Crystal & Space group & System & Method & Remark & Result \\
\hline
ordered ZnGe0.5Si0.5As2 & I-4 & - & r²SCAN & - & mean atomic volume 22.0 Å^3/atom \\
ZrRuRhAl & F-43m & - & Meep, on r2SCAN & a lower bound & WGP extinction ratio at 365 nm 67.6 dB \\
calcium metagermanate perovskite & Pnma & (012)-oriented surface & r²SCAN & - & surface formation energy 1.15 J/m² \\
K2MnV2O7 & C2/c & - & r2SCAN+rVV10 & - & bulk modulus 51 GPa \\
NiV2Se6 & C2/m & - & r²SCAN & - & ΔEf -0.60 eV atom⁻¹ \\
ScTe2 & P-3m1 & - & r2SCAN+D4 & - & ħω_p (largest principal component) 4.30 eV; ρλ 18.2 10⁻¹⁶ Ω m²; best-axis resistivity scaling figure of merit ρ0 × λ 16.0 10⁻¹⁶ Ω m²; (ρλ)_max (worst axis) 25.1 10⁻¹⁶ Ω m² \\
Rh3IrW2O12 & Cmm2 & - & r2SCAN+U & - & shear modulus G 89 GPa; elastic modulus (E) 239 GPa \\
Au2Tl3 & I-43d & - & a learned potential, on a structure that the potential relaxed and DFT didn't & - & MLIP-relaxed volume (no DFT relaxation) 25.24 Å^3/atom; formation energy from a machine-learning potential on its own relaxed structure without DFT relaxation 0.180 eV atom⁻¹; machine-learned force field energy above the hull of competing phases (MLFF-optimised geometry, not optimised by DFT) 180 meV atom⁻¹ \\